Computed values

r²SCAN+rVV10 run on CrO3 (space group Ama2) finished: magnetic moment = 0.00 μB per atom
r2SCAN run on Pd₃Ca₂NaH₂ (space group P4/mmm) finished: cell volume per atom = 15.9 Å3/atom
r2SCAN run on NaLiTe2O6 (space group R3) finished: magnetic moment = 0.00 μB per atom
r²SCAN+rVV10 run on SnHgPbTe₃ (space group R3m) finished: D_calc = 7.40 g cm⁻³, E_hull (compound itself excluded from the hull) = 30 meV per atom, cohesive energy = 2.75 eV atom⁻¹